At the PBE0-D3(BJ)//ωB97X-D3(BJ) level, the gas-phase ion-pair formation e⁻ + MnCp(CO)2(NH3) → MnCp(CO)2⁻ + NH3⁺ + e⁻ (remark: not checked against measurements; the double hybrid and the other functionals disagree) shows a thermodynamic energy threshold E_thr at 0 K of 9.62 eV. At the HSE06 hybrid DFT level, a nearest-neighbor Hf_Si–Si_N pair in beta-silicon nitride (charge 0, spin 1/2, on the N site with 3 Si at a mean 1.74 Å, about C1 symmetry, nucleus: Si with 3 N at 1.71 to 1.88 Å and 1 Si at 2.34 Å, 2.34 Å from the atom with the most spin) (remark: the isotropic part lacks core polarization) shows a ²⁹Si a_iso of 1.49 MHz and a ²⁹Si anisotropic hyperfine parameter b (with A∥ = a + 2b) of -8.69 MHz.